| Compound | Space group | System | Method | Hole mass (harmonic mean over directions) [m_e] | Energy relative to the unstrained cell [meV/atom] | Uniaxial stress, positive in tension [GPa] |
|---|---|---|---|---|---|---|
| Pb2MoO5 | C2/m | +1% uniaxial strain along [010] | LDA | 2.062 | 0.133 | 0.188 |